Q: What does rev-vdW-DF2 give for Si2Cl6 adsorbed on Co/Si-terminated CoSi2(110)?
A: The d_max(Cl-Si) within the adsorbate is 2.08 Å and the Si–Si bond length in the adsorbate is 2.37 Å.